Calculated properties

BiVO4 (Pnna), W substituting for V, 1 in 8 | TASK | cell spin magnetic moment: 1 μB | largest on-site spin moment: 0.594 μB